Task: estimate the r²SCAN result for PtSi [Pnma] (MnP-type structure, axes b < a < c, in shear on (101) along [010], other stresses relaxed) (remark: in r2SCAN the structure is unstable, or nearly so, even before it's strained).
Answer: length of the most stretched Pt–Si bond at 0% shear strain 2.665 Å, length of the most stretched Pt–Si bond at 1.4% shear strain 2.695 Å, length of the most stretched Pt–Si bond at 3.5% shear strain 2.748 Å, length of the most stretched Pt–Si bond at 7% shear strain 2.861 Å, length of the most stretched Pt–Si bond at 10.5% shear strain 2.999 Å and length of the most stretched Pt–Si bond at 12.2% shear strain 3.071 Å